DFT results

[r²SCAN] ZrAgYS4 in Imma, #74 (remark: without LO-TO splitting): top zone-centre optical mode = 342 cm-1
[r²SCAN] HoPS in Pnma, #62 (remark: without LO-TO splitting): top zone-centre optical mode = 414 cm-1